Computed values

NiAs-type PtSb (P63/mmc) / GGA-PBE / near-Fermi-level density of states (DOS, window half-width ≈ 0.2 eV) 0.477 states/eV per atom / average Fermi velocity 7.473 10⁵ m/s
AgGaSeTe (Cm, no. 8), (010) surface plane, 5.9 Å thick film / r2SCAN+rVV10 (remark: doubtful: the cells may differ in a second way, such as a distortion that only some of them made, so their differences needn't come from the stated change) / near-Fermi-level density of states (DOS, window half-width ≈ 0.2 eV) 0.555 states/eV per atom
simple cubic Ge (Pm3̄m, no. 221), (001) surface plane, 16.3 Å thick film / LDA / near-Fermi-level density of states (DOS, window half-width ≈ 0.2 eV) 0.450 states/eV per atom
ordered CdS₀.₅Se₀.₅ (P4/mmm, no. 123), (110) surface plane, 13.8 Å thick film / LDA (remark: doubtful) / near-Fermi-level density of states (DOS, window half-width ≈ 0.2 eV) 0.143 states/eV per atom
TiSi2-type TiGe₂, (010) surface plane, 10.7 Å thick film / GGA-PBE / near-Fermi-level density of states (DOS, window half-width ≈ 0.2 eV) 0.535 states/eV per atom
TiSi, (010) thin film, approx. thickness 9 Å, C instead of the outermost Si / GGA-PBE / near-Fermi-level density of states (DOS, window half-width ≈ 0.2 eV) 0.463 states/eV per atom
MoNbAs₂ (P3̄m1, no. 164) / GGA-PBEsol / near-Fermi-level density of states (DOS, window half-width ≈ 0.2 eV) 0.450 states/eV per atom / average Fermi velocity 4.235 10⁵ m/s
AlSb (R-3m), sheet, 2 layers / LDA / near-Fermi-level density of states (DOS, window half-width ≈ 0.2 eV) 0.499 states/eV per atom
LuAu2In (Fm-3m), (110) surface, 7.4 Å film / r²SCAN / near-Fermi-level density of states (DOS, window half-width ≈ 0.2 eV) 0.509 states/eV per atom
TiVGeSi₃ (C2, no. 5) / GGA-PBE / near-Fermi-level density of states (DOS, window half-width ≈ 0.2 eV) 0.348 states/eV per atom
B20 PtAl, (001) surface plane, 9.8 Å thick film / GGA-PBE / near-Fermi-level density of states (DOS, window half-width ≈ 0.2 eV) 0.293 states/eV per atom
AgZr2 (I4/mmm), (001) surface, 12.1 Å film / GGA-PBE / near-Fermi-level density of states (DOS, window half-width ≈ 0.2 eV) 1.426 states/eV per atom
Cu₂HfP₂ (P3̄m1, no. 164), (0001) surface plane, 6.1 Å thick film / LDA / near-Fermi-level density of states (DOS, window half-width ≈ 0.2 eV) 0.196 states/eV per atom
RuCoGeSi, (100) thin film, ≈14-Å-thick layer with the outermost Ge substituted by Pb, indices in the ordered crystal's lattice basis / r²SCAN / near-Fermi-level density of states (DOS, window half-width ≈ 0.2 eV) 0.469 states/eV per atom / spin polarization P close to the Fermi level -5.30 % / maximum spin magnetic moment on a single atom 1.005 Bohr magnetons
HfTe₂ (P6₃mc, no. 186), two-dimensional crystal, layer count 1 / LDA / near-Fermi-level density of states (DOS, window half-width ≈ 0.2 eV) 0.300 states/eV per atom
CaCO (I4mm, no. 107), (100) surface plane, 7.2 Å thick film / GGA-PBE / near-Fermi-level density of states (DOS, window half-width ≈ 0.2 eV) 0.400 states/eV per atom
Nb (Im3̄m, no. 229), (110) surface plane, 7.0 Å thick film / GGA-PBEsol / near-Fermi-level density of states (DOS, window half-width ≈ 0.2 eV) 1.399 states/eV per atom
B2 TaMo, (110) surface plane, 18.1 Å thick film / GGA-PBEsol / near-Fermi-level density of states (DOS, window half-width ≈ 0.2 eV) 0.765 states/eV per atom
hcp Hf (P6₃/mmc, no. 194), (101̄0) surface plane, 8.2 Å thick film / GGA-PBE / near-Fermi-level density of states (DOS, window half-width ≈ 0.2 eV) 1.270 states/eV per atom
IrNi2Au (Pmmm), (110) surface, 8.7 Å film / GGA-PBE / near-Fermi-level density of states (DOS, window half-width ≈ 0.2 eV) 1.446 states/eV per atom / spin polarization P close to the Fermi level -28.49 % / maximum spin magnetic moment on a single atom 0.618 Bohr magnetons
LaCo₂Ge₂ (I4/mmm, no. 139), (101) surface plane, 11.4 Å thick film / revPBE / near-Fermi-level density of states (DOS, window half-width ≈ 0.2 eV) 0.974 states/eV per atom
AgInSn (P3m1, no. 156) / GGA-PBEsol / near-Fermi-level density of states (DOS, window half-width ≈ 0.2 eV) 0.434 states/eV per atom
AlCu, (110) thin film, approx. thickness 14 Å, Ga instead of the outermost Al / LDA (remark: doubtful) / near-Fermi-level density of states (DOS, window half-width ≈ 0.2 eV) 0.321 states/eV per atom
FeCoNi (Imm2, no. 44), (100) surface plane, 3.7 Å thick film / RPBE / near-Fermi-level density of states (DOS, window half-width ≈ 0.2 eV) 1.313 states/eV per atom / spin polarization P close to the Fermi level -72.17 % / maximum spin magnetic moment on a single atom 3.036 Bohr magnetons